Calculated properties

According to r2SCAN+U, zinc cobalt oxide (Zn2Co3O8) in P63mc (remark: with a gain too small to trust) has a pitch length of the magnetic spiral of 8 Å, an angular deviation δθ from collinearity for the nearest twisted spin pair in the magnetic spiral of 60 ° and a turn angle per unit length of the magnetic spiral of 425 ° per nm.